Calculated properties

Within r2SCAN+rVV10, the reaction MoO2Cl2 → MoO2Cl* + Cl* at a full inhibitor layer of 3-hexyne (bound by hexyne → C6H9* + ½ H2; 3.0 per nm²) on clean platinum (111) surface (surface cell area 1.67 nm²) (remark: an unconfirmed saddle) is found to have a Bader charge of the reacting Mo atom at the transition state of 2.17 e and a Bader charge of the reacting Cl atom at the transition state of -0.47 e.
The reaction Mo(NtBu)2(NMe2)2 → Mo(NtBu)(NMe2)2* + NtBu* (Mo(NtBu)2(NMe2)2 = bis(tert-butylimido)bis(dimethylamido)molybdenum) on bare Cu(111) (1.48 nm² cell) was studied in r2SCAN+rVV10, where its Bader charge of the reacting Mo atom at the transition state equals 1.85 e and its Bader charge of the reacting N atom at the transition state equals -1.14 e.
Within r2SCAN+rVV10, the reaction BuPO3H2 → PC4H11O2* + O* (BuPO3H2 = butylphosphonic acid) on clean molybdenum (110) surface (surface cell area 1.12 nm²) is found to have a Bader charge of the reacting Mo atom at the transition state of 0.12 e, a Bader charge of the reacting P atom at the transition state of 3.12 e and a Bader charge of the reacting O atom at the transition state of -1.43 e.
Within r2SCAN+rVV10, the reaction O-Mo(NtBu)2(NMe2)* + H2O → O-Mo(NtBu)2(OH)* + HNMe2 (co-reactant's ligand exchange; following O-H* + Mo(NtBu)2(NMe2)2 → O-Mo(NtBu)2(NMe2)* + HNMe2; the grafted Mo is bonded to one O of the surface) on hydroxylated (101) surface of α-cristobalite SiO$_{2}$, 4.9 OH nm⁻², all single silanols (1.63 nm² supercell) is found to have a Bader charge of the reacting Mo atom at the transition state of 2.35 e and a Bader charge of the reacting N atom at the transition state of -1.18 e.
Within r2SCAN+rVV10, the reaction MoO2(acac)2 → MoO(acac)2* + O* (with further changes of bonds; MoO2(acac)2 = bis(acetylacetonato)dioxomolybdenum) on clean (001) surface of C54-TiSi$_{2}$ (surface cell area 1.57 nm²) (remark: other bonds change too; the slab has a lower form) is found to have a Bader charge of the reacting Mo atom at the transition state of 1.42 e and a Bader charge of the reacting O atom at the transition state of -1.44 e.
Within r2SCAN+rVV10, the reaction MoOF4 → MoF4* + O* at a full inhibitor layer of butanethiol (bound by BuSH → C4H9* + S* + ½ H2; 2.7 per nm²) on clean tungsten (110) surface (surface cell area 1.48 nm²) (remark: an unconfirmed saddle; the inhibitors move aside, over an unknown barrier) is found to have a Bader charge of the reacting Mo atom at the transition state of 2.11 e and a Bader charge of the reacting O atom at the transition state of -1.15 e.
Within r2SCAN+rVV10, the reaction MoOF4 → MoOF3* + F* at a full inhibitor layer of aniline (bound by aniline → C6H6N* + ½ H2; 4.5 per nm²) on pristine (100) surface of TiN (surface cell area 1.78 nm²) (remark: the inhibitors move aside, over an unknown barrier) is found to have a Bader charge of the reacting Mo atom at the transition state of 2.33 e and a Bader charge of the reacting F atom at the transition state of -0.74 e.
The reaction MoF6 → MoF5* + F* (dissociative adsorption) on adsorbate-free Co(0001) (0.84 nm² supercell) was studied in r2SCAN+rVV10 (remark: the saddle covers only a later part of the step), where its Bader charge of the reacting Mo atom at the transition state equals 2.21 e and its Bader charge of the reacting F atom at the transition state equals -0.70 e.